Calculated properties

Task: estimate the optB88-vdW result for SrS in Fm3̄m (on the lattice of BaS).
Answer: orientationally averaged effective hole mass (harmonic average) 0.579 mₑ

Task: estimate the MACE-MPA-0 (machine-learned potential) result for PdNiSi₄ in P4/mmm.
Answer: C44 15.06 GPa, VRH Poisson's ratio 0.424, longitudinal wave speed cL in a polycrystal 5.734 km s⁻¹, polycrystalline transverse sound velocity 2.088 km s⁻¹ and θD from the mean sound velocity 286.4 K

Q: What does PET-MAD-S 1.6 (machine-learned potential) give for CaF2 in Fm-3m (-3% biaxial strain in the (001) plane)?
A: The E(ε) − E(0) is 13.97 meV per atom and the average in-plane stress (tensile positive) is -5.843 GPa.

Q: What does r2SCAN give for TlO₄Cl in F4̄3m?
A: The density is 4.693 g/cm³, the ⟨dNN⟩ is 1.736 angstrom, the a-axis lattice constant is 7.548 angstrom and the average distance from the Tl site to its 12 nearest neighbors is 3.167 angstrom.
When TlO4Cl (F-43m) is measured, a = 7.7 Å (cubic KClO4 type, form stable above 266 C). When TlO4Cl (orthorhombic, Pnma) is measured, the density is 4.89 g/cm³.

Q: What does PET-OMAD-S (machine-learned potential) give for InGaAlP₃ in Imm2?
A: The bulk modulus is 75 GPa.

Task: estimate the PET-OMat-S (machine-learned potential) result for β-Mg₂Si (+1.5% uniaxial strain along [001]).
Answer: E(ε) − E(0) 1.779 meV per atom and uniaxial stress σ (positive in tension) 1.728 GPa

Task: estimate the PBEsol result for YAuO₂ in P6₃/mmc.
Answer: V/N 16.2 Å3/atom

Q: What does EAM (force field) give for TiAl in P3̄m1 (remark: doubtful: it relaxed to a cell whose proportions differ from the given one's by over 8%)?
A: The lowest ω_opt(Γ) (< 0 if imaginary) is 58.47 1/cm.